Calculated properties

We ran r2SCAN on HSE06 geometries on a vacancy of C next to interstitial H in 4H-SiC in P63mc (4H polytype, charge 0, spin 1/2, on the quasi-cubic site of C, about Cs symmetry, nucleus: H with 2 Si at 1.56 to 1.75 Å, part of the defect, 1.75 Å from the atom with the most spin) and found that its ¹H Fermi contact coupling is -67.8 MHz, its ¹H dipolar hyperfine coupling T (A∥ = a_iso + 2T) is 21.3 MHz and its atomic spin population (Voronoi partitioning) is 0.145 electrons.